## CaBiInCl6 (space group P-31c)
r2SCAN+SOC results
VB spin splitting: 0.00 meV
spin-splitting parameter α of the valence band: 0.00 eV Å
conduction-band spin splitting: 0.00 meV
linear spin-splitting coefficient of the conduction band: 0.00 eV Å

## CaPuF6 (space group #166)
r2SCAN+U results
total magnetic moment per atom: 0.50 μB per atom

## BaPt2ZnSn (space group #119)
DFT-r2SCAN results
zz component of the Ba electric-field-gradient tensor in its principal axis system: 7.68 ×10²¹ V/m²
EFG asymmetry parameter η at the Ba site: 0.00
size of the Ba NMR quadrupolar coupling C_Q: 43.8 MHz
position of the highest-frequency peak in the barium NQR spectrum: 21.9 MHz
zz component of the Zn electric-field-gradient tensor in its principal axis system: 2.09 ×10²¹ V/m²
EFG asymmetry parameter η at the Zn site: 0.00

## Rb2U2S5 (space group #64)
r2SCAN+rVV10 results
ΔE to next VB (same spin): 0.06 eV

## K3CoH6 (space group Pnma)
r2SCAN shifted to the HSE06 gap results
refractive index along the a axis at 589 nm: 1.70
n_b(589 nm): 1.69
refractive index along the c axis at 589 nm: 1.69

## FePt2Au (space group R-3m)
DFT-r2SCAN results
ε_2^inter(0.5 eV): 84
ε_2^inter(0.75 eV): 62
ε_2^inter(1 eV): 54
ε_2^inter(1.25 eV): 39
ε_2^inter(1.5 eV): 24
ε_2^inter(2 eV): 19

## BaLa5Zn4 (space group P4/mmm)
DFT-r2SCAN results
K_0: 30 GPa

## Na2CdThS4 (space group #10)
DFT-r2SCAN results
closest Cd–S contact distance: 2.75 Å
closest Th–S contact distance: 2.77 Å
closest Na–S contact distance: 2.85 Å